a-InGaZnO<sub>4</sub> (cooling rate 270 K/ps), O atom (bonded to 2 Ga and 1 Zn; 2.58 Å from the defect) at an O vacancy holding one H (charge -1; as H on metal; the missing O was bonded to 2 In and 1 Ga; nearest metals Ga at 1.6 Å, In at 2.1 Å, In at 2.7 Å, Ga at 3.5 Å and Ga at 3.6 Å); LAK on r2SCAN geometries (remark: such values missed their lab check; a learned potential made the glass; it may ionize in a larger cell; metals trap two of the electrons, and in HSE06 such forms are almost never as stable as charge +1); quadrupole coupling C_Q of ¹⁷O 5.17 MHz
3C-SiC, F replacing C (F<sub>C</sub>), defect charge +1, F relaxes away from the ideal site; DFT-r2SCAN (remark: its structure depends on the supercell's size); displacement of F from the lattice site 0.84 Å
amorphous Ga-Zn-O with Ga:Zn = 5:1, Ga atom (neighbours O at 1.82, 1.83, 1.88 and 2.03 Å; nearest metal Ga at 2.73 Å; 1.92 Å from the defect) at an O vacancy (charge +2; the missing O was bonded to 3 Ga and 1 Zn; nearest metals Ga at 1.9 Å, Zn at 2.4 Å, Ga at 2.4 Å, Ga at 2.5 Å and Ga at 3.2 Å); r2SCAN ΔSCF (remark: not checked against measurements; a learned potential made the glass; without the cell's charged background, about 0.2 eV higher per unit of positive charge); core-level Ga 2p binding-energy shift (relative to its element's mean in the defect-free film) 1.01 eV
freestanding (010)-oriented monoclinic ZrO<sub>2</sub> (P21/c) thin film with a thickness of 3 cation layers, nothing adsorbed on either face; HSE06 on r2SCAN+rVV10 geometries (remark: not checked against measurements; it may have no barrier to the lower form; only metastable; the k-mesh can miss a band edge); ionisation energy (mean of both faces) 8.47 eV; electron affinity (mean of both faces) 3.22 eV; theoretical band gap (counting any surface states) 5.2 eV
bare Cu(111), reaction Ru(dmbd)(CO)3 → Ru(dmbd)(CO)2* + CO* (Ru(dmbd)(CO)3 = tricarbonyl(2,3-dimethylbutadiene)ruthenium) at a full inhibitor layer of acetylacetone (enol) (bound by Hacac → C5H7O2* + ½ H2; 2.7 per nm²), less one molecule per cell,, 1.48 nm² cell, gas at 10 Pa; transition-state theory on optB88-vdW//r2SCAN+rVV10 (remark: not checked against measurements; from a constrained structure, not a true saddle; the inhibitors move aside, over an unknown barrier; with estimated vibrations); Arrhenius activation energy of the reaction from the adsorbed state (250 °C) 0.63 eV; log10 of the rate constant of the reaction from the adsorbed state in s⁻¹ (250 °C) 5.0; log10 of the reverse rate constant in s⁻¹ (250 °C) 7.8; log10 of the forward rate per site in s⁻¹, ignoring the reverse reaction (250 °C) 0.7
α-Al2O3 (R-3c), Sn on Al's site, charge 0, spin 1/2, about C3 symmetry, nucleus: O with 4 Al at 1.86 to 2.01 Å, 3.2 Å from the atom with the most spin, mean of 3 alike; PBEsol on HSE06 geometries (remark: this charge is never the stable one); isotropic ¹⁷O hyperfine coupling a -7.61 MHz; axial ¹⁷O hyperfine coupling b (A∥ = a + 2b) -0.89 MHz; quadrupole coupling eQVzz/h of ¹⁷O 2.02 MHz; net spin on the atom (in its Voronoi cell) 0.012 electrons
single vanadium adatom on suspended monolayer GaS without defects, in the ground-state configuration; r2SCAN+rVV10; distance from the sheet's mid-plane 0.00 Å; Bader charge of V 0.69 e; Hirshfeld moment of V 2.89 μB; net spin moment 5 μB; shortest V-S distance 2.39 Å; shortest V-Ga distance 2.56 Å
amorphous Si3N4 with 4.3 NH2 and 4.3 NH per nm², MoO2Cl2 adsorbed on a full inhibitor layer of acetic acid (bound by AcOH + NH2* → C2H3O2* + NH3; 4.3 per nm²), 1.16 nm² cell; transition-state theory on optB88-vdW//r2SCAN+rVV10 (remark: not checked against measurements; one patch of a glass that a learned potential made; the slab has a lower form; with estimated vibrations); Arrhenius activation energy of molecular desorption (400 °C) 1.03 eV; log10 of the rate constant of molecular desorption in s⁻¹ (250 °C) 7.2; log10 of the rate constant of molecular desorption in s⁻¹ (400 °C) 9.5; log10 of the rate constant of molecular desorption in s⁻¹ (550 °C) 10.9
layered hexagonal (held flat) GaN with La on 16.7% of the cation sites, clamped to the wurtzite phase's (0001) plane at 0% biaxial strain, one quasi-random Ga40La8N48 cell; HSE06 on r2SCAN+rVV10 geometries (remark: this method missed its lab check); theoretical band gap (counting any defect levels) 2.2 eV
phosphosilicate glass with one P to eight Si (modelled as Si32P4O74), reaction P=O + NH3 → P(NH2)-OH of one molecule with one P=O bond, at one 1.46 Å bond picked as typical, with the attacked P bonded to O at 1.46, O at 1.55, O at 1.57 and O at 1.57 Å, and the double bond's O to 1 P; r2SCAN+rVV10 (remark: barely checked against measurements; the glass is a bond-switching model; other bonds change too; probably about 0.2 eV too low, to judge by coupled cluster on molecules; includes the molecule's move from another atom, where it may react more easily); activation barrier (from the molecule's lowest state beside the bond) 2.04 eV
surface decomposition of AlH(CH<sub>3</sub>)* to Al(CH<sub>3</sub>)* + H* on the Al termination of Al<sub>3</sub>Ti(110); harmonic transition-state theory on r2SCAN+rVV10//rev-vdW-DF2 (remark: the same calculation in rev-vdW-DF2 missed its lab check on barriers); log10 of the forward rate constant in s⁻¹ (200 °C) 10.4; log10 of the forward rate constant in s⁻¹ (300 °C) 11.0; log10 of the forward rate constant in s⁻¹ (400 °C) 11.4; log10 of the backward rate constant in s⁻¹ (300 °C, per site at unit coverages) 10.8
C15 Al<sub>2</sub>La; r2SCAN+SOC (remark: not checked against measurements); product ρλ of resistivity and mean free path (constant mean free path) 16.6 ×10⁻¹⁶ Ω m²
CH<sub>2</sub>CHCH dissociation into C<sub>2</sub>H<sub>2</sub> and CH<sub>2</sub> on the Si-terminated (011) surface of MnP-type RhSi (lattice axes b < a < c); harmonic transition-state theory on r2SCAN+rVV10//rev-vdW-DF2 (remark: the same calculation in rev-vdW-DF2 missed its lab check on barriers); log10 of the forward rate constant in s⁻¹ (200 °C) -5.0; log10 of the forward rate constant in s⁻¹ (300 °C) -1.9; log10 of the forward rate constant in s⁻¹ (400 °C) 0.3; log10 of the backward rate constant in s⁻¹ (300 °C, per site at unit coverages) 3.4
amorphous indium gallium zinc oxide with an atomic ratio of In:Ga:Zn = 1:4:1, Ga atom (neighbours O at 1.87, 1.88, 2.03 and 2.08 Å; H at 1.56 Å; nearest metal Ga at 2.90 Å; 1.56 Å from the defect) at an O vacancy holding one H (charge -1; as H on metal; the missing O was bonded to 3 Ga; nearest metals Ga at 1.5 Å, Ga at 1.6 Å, Ga at 2.1 Å, Ga at 2.7 Å and Ga at 3.4 Å); LAK ΔSCF on r2SCAN geometries (remark: not checked against measurements; a learned potential made the glass; metals trap two of the electrons, and in HSE06 such forms are almost never as stable as charge +1; without the cell's charged background, about 0.2 eV higher per unit of positive charge); core-level Ga 2p binding-energy shift (relative to its element's mean in the defect-free film) -0.46 eV
bare, unpassivated (-111) surface of the monoclinic polymorph of HfO<sub>2</sub>, F atom (bonded to C, and to Hf of the surface) of intact adsorbed CF4, adsorbed at an areal density of 0.76/nm²; HSE06 ΔSCF on r2SCAN+rVV10 geometries (remark: not checked against measurements); core-level F 1s binding-energy shift (relative to F bonded to C in gaseous CF4) -0.54 eV
O-precovered Mo(110) (0.5 ML, 3-fold hollows, 2×1 overlayer), reaction ZnEt2 → ZnEt* + Et* (dissociative adsorption), slab model with a 1.12 nm² lateral cell; r2SCAN+rVV10; Zn-C distance at the transition state (a bond that the reaction breaks) 2.15 Å; lower bound on the transition state's imaginary frequency 73 cm-1
gas-phase reaction Rh(MeCp)(chd) → Rh(chd) + MeCp, chd: 1,3-cyclohexadiene; a collision-limit estimate on PBE0-D3(BJ) (remark: not checked against measurements; a structure keeps a stray imaginary mode); log10 of an upper bound on the high-pressure rate constant in s⁻¹ (200 °C) -26.3; log10 of an upper bound on the high-pressure rate constant in s⁻¹ (300 °C) -18.0; log10 of an upper bound on the high-pressure rate constant in s⁻¹ (400 °C) -12.2
gas-phase reaction TeEtCl → TeCl + Et; ωB97M(2)//PBE0-D3(BJ) (remark: spin-orbit coupling is treated only roughly); bond dissociation enthalpy at 298 K 222.0 kJ/mol
reaction Ru(acac)3* → Ru(CH3C(O)CC(CH3)O)(acac)2* + H* on Al-terminated RuAl(100) precovered with 1.2 acac per nm², 1.61 nm² cell, acac: acetylacetonate; harmonic transition-state theory on optB88-vdW//rev-vdW-DF2 (remark: the same calculation in rev-vdW-DF2 missed its lab check on clean surfaces' barriers; the barrier may be too high, as the path starts above the reactants' lowest state; may be too fast, as any rise to the separated fragments isn't counted); log10 of the forward rate constant in s⁻¹ (200 °C) -11.3; log10 of the forward rate constant in s⁻¹ (300 °C) -7.3; log10 of the forward rate constant in s⁻¹ (400 °C) -4.4
ZB InP, O replacing P (O<sub>P</sub>), charge state q = 0, spin S = 1/2, defect density 1×10²⁰ cm⁻³; HSE06 (partly with r2SCAN force constants) + T-matrix and Boltzmann transport (remark: the same calculation in r2SCAN missed its lab check; leaves out scattering by the defect's spin or reorientation); lattice thermal conductivity at 300 K (with only the defect's mass change) 69.1 W/(m K); lattice thermal conductivity at 300 K (with only the defect's force-constant change) 46.5 W/(m K)
amorphous In-Ga-Zn oxide (In:Ga:Zn = 2:3:1), Ga atom (bonded to 4 O at 1.79 to 1.88 Å) (the higher in coupling of 2 such), defect-free, quenched sample 2; DFT-r2SCAN (remark: such values missed their lab check; a learned potential made the glass); quadrupole coupling C_Q of ⁷¹Ga -22.8 MHz; field-gradient asymmetry η 0.65
Ruddlesden-Popper phase Ca<sub>3</sub>Zr<sub>2</sub>O<sub>7</sub>, (001) film at +2% biaxial strain, space group Cmc21, the ideal Ruddlesden-Popper cell's axes a ≤ b; DFT (LDA) (remark: the same calculation in PBEsol on the r2SCAN+rVV10 structure missed its lab check); optical permittivity along a 4.42; optical permittivity along b 4.42; optical permittivity along c 4.27
isolated neutral Be–F atom pair, zero of energy at infinitely separated atoms, lowest electronic state obtained; scalar-relativistic LDA (remark: not checked against measurements); interaction energy (0.05 Å apart) 7544.3 eV; interaction energy (0.07 Å apart) 4845.6 eV; interaction energy (0.1 Å apart) 2925.1 eV; interaction energy (0.125 Å apart) 2073.4 eV; interaction energy (0.15 Å apart) 1529.1 eV; interaction energy (0.2 Å apart) 897.1 eV
alpha-quartz SiO<sub>2</sub> (P3<sub>2</sub>21), H replacing O (H<sub>O</sub>), using elemental reference phases for the atomic chemical potentials; DFT-HSE06 (remark: not checked against measurements); formation energy with Fermi level in mid gap 5.94 eV; most stable charge with Fermi level in mid gap 1 e; formation energy with Fermi level at valence band top (charge +1) 2.03 eV; formation energy with Fermi level at valence band top (charge 0) 7.01 eV; formation energy with Fermi level at valence band top (charge -1) 12.27 eV